Crystal  Functional  Energy change for the reaction on oxide [eV]
SiHMeCl(NHMe), 150 °C  B3LYP-D3(BJ)  -0.60